DFT results

We ran M06 on an In_Ga center in Cu2Ga2Se3Te (C2) (sublattice concentration 1/8) and found that its computed largest energy gap near the Fermi level is 1.791 eV and its computed occupied-unoccupied gap is 1.791 eV. As measured, undoped As2Se3 (amorphous) has an optical gap of 1.76 eV (300 K, liquid quenched). When a Sc_As center (6-fold site) in As2Se3 (C2/m) (sublattice concentration 1/12) is calculated with rVV10, the computed largest energy gap near the Fermi level is 0.747 eV and the computed occupied-unoccupied gap is 0.747 eV. When a neutral Va_I center (site 1 of 3) in Ca2PbI6 (R-3m) (simulation box of 36 atoms) is calculated with SCAN+rVV10, the computed largest energy gap near the Fermi level is 2.273 eV and the computed occupied-unoccupied gap is 0.359 eV. We ran PBE0 on F substituting for O (4-fold site) in Zr3SiO8 (I-42m) (1 in 32) and found that its computed largest energy gap near the Fermi level is 4.630 eV, its computed occupied-unoccupied gap is 1.677 eV, its net spin magnetic moment per cell is 1 Bohr magnetons and its maximum site-projected spin moment is 0.481 Bohr magnetons. When a neutral Tl_i center in MgTlF3 (Pm-3m) (simulation box of 40 atoms) is calculated with PBE0, the computed largest energy gap near the Fermi level is 0.676 eV and the computed occupied-unoccupied gap is 0.000 eV. We ran HSE06 on a Ga_Si center (site 3 of 4) in SnGeSi4N8 (Pm) (sublattice concentration 1/8) and found that its computed largest energy gap near the Fermi level is 3.233 eV, its computed occupied-unoccupied gap is 0.000 eV, its net spin magnetic moment per cell is 0.999 Bohr magnetons and its maximum site-projected spin moment is 0.312 Bohr magnetons. When In3AlP2As2 (Amm2) is calculated with HSE06, the computed largest energy gap near the Fermi level is 1.358 eV and the computed occupied-unoccupied gap is 1.358 eV. We ran r2SCANh on a neutral P_Al center (site 2 of 3) in In3Al3PAs5 (R3) (simulation box of 24 atoms) and found that its computed largest energy gap near the Fermi level is 0.655 eV and its computed occupied-unoccupied gap is 0.655 eV. We ran HSE06 on Cd substituting for In in InAl5P2As4 (Pm) (1 in 4) (remark: doubtful: a missing or small moment may come from starting with too little spin, or none) and found that its computed largest energy gap near the Fermi level is 1.367 eV, its net spin magnetic moment per cell is 0.000 Bohr magnetons and its maximum site-projected spin moment is 0.000 Bohr magnetons. We ran TM on a Cd_Li center in Li2H6PtO6 (P-3) (sublattice concentration 1/6) and found that its computed largest energy gap near the Fermi level is 2.214 eV and its computed occupied-unoccupied gap is 0.000 eV. When Li2HfF6 (P-31m) is calculated with HSE06, the computed largest energy gap near the Fermi level is 9.923 eV and the computed occupied-unoccupied gap is 9.923 eV. When a Sr_Ba center in BaPbSn2O6 (Pmm2) (sublattice concentration 1/4) is calculated with HSE06, the computed largest energy gap near the Fermi level is 2.802 eV and the computed occupied-unoccupied gap is 2.802 eV.